DFT results

| compound | space group | case | theory | result |
|---|---|---|---|---|
| Ag5InSn2 | Pmm2 | at 4 GPa | GGA-PBE | longest center-to-vertex distance in the In coordination polyhedron 3.173 Å; relative volume variation -5.109 % |
| triclinic Sc2AlIn3N6 | P1, triclinic | +0.75% biaxial strain parallel to (010) | GGA-PBE | longest center-to-vertex distance in the In coordination polyhedron 2.229 Å; strain along the (010) plane normal -0.707 % |